Compound; Symmetry; Case; Method; Remark; Result
Zr2Pt2Se5Te3; Pm; +0.8% uniaxial strain along [100]; rev-vdW-DF2; -; "density of states within about 0.4 eV of the Fermi level 0.285 states/eV per atom; energy relative to the unstrained cell 0.364 meV/atom; uniaxial stress, positive in tension 0.594 GPa"
Y3P2Bi; P-3m1, No. 164; -; r²SCAN; -; density of states within about 0.4 eV of the Fermi level 0.206 states/eV per atom
Hf11Ru; Immm, No. 71; -3.6% biaxial strain in the (010) plane, other dimensions held; r²SCAN; -; "density of states within about 0.4 eV of the Fermi level 0.935 states/eV per atom; mean in-plane stress, positive in tension -10.35 GPa"
Ir6Zn3Al2Ga; Cmmm; -; r²SCAN; -; density of states within about 0.4 eV of the Fermi level 0.250 states/eV per atom
IrPtCo6Si4; Pm, No. 6; +1% biaxial strain in the (001) plane; LDA; -; "density of states within about 0.4 eV of the Fermi level 0.920 states/eV per atom; spin polarisation near the Fermi level -11.30 %; largest spin moment on one atom 0.465 μB"
La2CoIr3B4C2; C222, No. 21; -; PBEsol; -; density of states within about 0.4 eV of the Fermi level 0.545 states/eV per atom
TiIrSi; Pnma, No. 62; +1% uniaxial strain along [001], other dimensions held; MGGAC; -; density of states within about 0.4 eV of the Fermi level 0.605 states/eV per atom
La2SbSe; R-3m; -; mTASK; -; density of states within about 0.4 eV of the Fermi level 0.348 states/eV per atom
In3NAsSb; Cm, No. 8; -; PBEsol; -; "density of states within about 0.4 eV of the Fermi level 0.209 states/eV per atom; energy relative to the Cm order with 33% unlike pairs -1.282 meV/atom"
ZrMoSn2S8; C2/m, No. 12; +2.4% uniaxial strain along [100], other dimensions held; r²SCAN; -; "density of states within about 0.4 eV of the Fermi level 0.436 states/eV per atom; energy relative to the unstrained cell 3.427 meV/atom; uniaxial stress, positive in tension 2.104 GPa"
Ti3ZrBi2P2; P-6m2; at 10 GPa; PBEsol; -; density of states within about 0.4 eV of the Fermi level 0.463 states/eV per atom
TaTiNbW4Cr; R-3m, No. 166; R-3m order with 100% unlike pairs; HSE06; -; density of states within about 0.4 eV of the Fermi level 0.681 states/eV per atom
Zr2Ti3Ge4; P21/c; at 8 GPa; LAK; -; density of states within about 0.4 eV of the Fermi level 0.538 states/eV per atom
SnGe; Pmma, No. 51; -; BLYP; -; "density of states within about 0.4 eV of the Fermi level 0.188 states/eV per atom; shear modulus (Hill average) 23.58 GPa; Young's modulus (Hill average) 57.86 GPa; Poisson's ratio (Hill average) 0.227; Vickers hardness (empirical estimate) 3.561 GPa; longitudinal speed of sound in a polycrystal 3.697 km/s"
LaOsAl4; Pmma, No. 51; +1.2% biaxial strain in the (010) plane; r²SCAN; -; "density of states within about 0.4 eV of the Fermi level 0.384 states/eV per atom; mean in-plane stress, positive in tension 1.741 GPa"
Fe2NiPdTe8; C2/m, No. 12; -; GAM; -; "density of states within about 0.4 eV of the Fermi level 0.749 states/eV per atom; spin polarisation near the Fermi level -35.60 %; largest spin moment on one atom 1.513 μB"
InGeTe2; P4/mmm; -; PBEsol; -; "density of states within about 0.4 eV of the Fermi level 0.415 states/eV per atom; energy relative to the R-3m order 13.11 meV/atom"
Zr3IrCo2; P-3m1; -; GAM; -; "density of states within about 0.4 eV of the Fermi level 0.794 states/eV per atom; spin polarisation near the Fermi level 13.55 %; largest spin moment on one atom 1.470 μB"
GaAl5N5Sb; P3m1, No. 156; +0.75% biaxial strain in the (0001) plane; HSE06; -; density of states within about 0.4 eV of the Fermi level 0.072 states/eV per atom
Zr2S2SeTe; P21/m, No. 11; -; optB88-vdW; -; density of states within about 0.4 eV of the Fermi level 0.199 states/eV per atom
Ta3NbMo2; I4/mmm, No. 139; -0.5% biaxial strain in the (001) plane; LDA; -; density of states within about 0.4 eV of the Fermi level 0.990 states/eV per atom
Ti3Re8Al; P3m1, No. 156; +3% biaxial strain in the (0001) plane; r²SCAN; doubtful: the average over energy may be far from the value at the Fermi level itself, and can even change the other way; density of states within about 0.4 eV of the Fermi level 0.785 states/eV per atom
ZrNbFe2P2; Pmn21, No. 31; -; r²SCAN; doubtful: the average over energy may be far from the value at the Fermi level itself, and can even change the other way; density of states within about 0.4 eV of the Fermi level 0.585 states/eV per atom
silver indium telluride; Amm2, No. 38; -; WC; -; density of states within about 0.4 eV of the Fermi level 0.232 states/eV per atom
Al5GaAs5Se; P1, No. 1; -; r²SCAN; -; density of states within about 0.4 eV of the Fermi level 0.286 states/eV per atom
Fe5Ge2; Ibam, No. 72; +2% biaxial strain in the (001) plane; EV93; -; "density of states within about 0.4 eV of the Fermi level 0.737 states/eV per atom; spin polarisation near the Fermi level -32.47 %; largest spin moment on one atom 2.445 μB"
Nb3InO9; P6mm, No. 183; -; MVS; -; density of states within about 0.4 eV of the Fermi level 0.324 states/eV per atom
ScCoSiC; Pmc21, No. 26; -; BEEF-vdW; -; density of states within about 0.4 eV of the Fermi level 0.581 states/eV per atom
Hf8Ni4As3P; Cm, No. 8; +1.5% biaxial strain in the (001) plane, other dimensions held; rev-vdW-DF2; -; density of states within about 0.4 eV of the Fermi level 0.675 states/eV per atom
Ga5Al3N4As4; R3m; -; WC; -; density of states within about 0.4 eV of the Fermi level 0.076 states/eV per atom
SbNiO3; Pnma, No. 62; -; PBEsol; not the ground state; "density of states within about 0.4 eV of the Fermi level 0.453 states/eV per atom; spin polarisation near the Fermi level -4.54 %; largest spin moment on one atom 0.721 μB"
V4Ru8Ga3Si; Pmmm; -; PBEsol; -; density of states within about 0.4 eV of the Fermi level 0.560 states/eV per atom